DFT results

When Ga₂SbTe₂Se₂ [#8] is calculated with r²SCAN (remark: doubtful: the cell and its end members may not have kept one structure), the mixing energy relative to Ga₂SbSe₄ and Ga₂SbTe₄ in the I4/m structure is 9.799 meV atom⁻¹.